Computed values

## Sr$_{2}$LiAuIn$_{4}$ (Amm2)
PET-OMat-S (machine-learned potential) results
volume: 26.9 A^3/atom

## HfFePtSi2 (I-4m2), on the lattice of HfFeNiSi2
PBEsol results
density of states N(E) averaged over approximately E$_{F}$ ± 0.2 eV: 0.396 states/eV per atom
Voigt–Reuss–Hill shear modulus: 125.6 GPa
isotropic Young's modulus in the Voigt–Reuss–Hill (VRH) scheme: 330.9 GPa
elastic tensor component C$_{11}$: 417.5 GPa
elastic tensor component C$_{12}$: 252.9 GPa
elastic tensor component C$_{13}$: 219.4 GPa